Calculated properties

harmonic transition-state theory on rev-vdW-DF2 predicts that the elementary step cyclo[C(C(C)(CH2))CH(O)CHC(C)CHCH]* + O* -> cyclo[C(C(C)(CH2))CH(O)CC(C)CHCH]* + OH* on the Ru(0001) surface (remark: this method missed its lab check on barriers) has a log10 k_fwd (s⁻¹ per site, unit coverages) at 200 °C of -9.0, a log10 k_fwd (s⁻¹ per site, unit coverages) at 300 °C of -5.0, a log10 k_fwd (s⁻¹ per site, unit coverages) at 400 °C of -2.2 and a log10(k_rev/s⁻¹) at 300 °C, per site at unit coverages of 7.8.

harmonic transition-state theory on optB88-vdW//rev-vdW-DF2 predicts that CHOH(ads) → CH(ads) + OH(ads) on Mo(111) (remark: the same calculation in rev-vdW-DF2 missed its lab check on barriers) has a log10 k_fwd (s⁻¹) at 200 °C of 11.6, a log10 k_fwd (s⁻¹) at 300 °C of 11.9, a log10 k_fwd (s⁻¹) at 400 °C of 12.2 and a log10(k_rev/s⁻¹) at 300 °C, per site at unit coverages of -4.2.